Task: estimate the r²SCAN+U result for a random solid solution of LuNixFe1−xO3 (x = 0.75) (Pnma).
Answer: average sphere-integrated spin moment magnitude per Fe atom 3.71 μB and average sphere-integrated spin moment magnitude per Ni atom 1.23 μB

Q: What does r2SCAN give for a random solid solution of Sr4Ir0.75Rh0.25O6 (R-3c)?
A: The average sphere-integrated spin moment magnitude per Ir atom is 0.57 μB, the average sphere-integrated spin moment magnitude per Rh atom is 0.08 μB and the average sphere-integrated spin moment magnitude per O atom is 0.06 μB.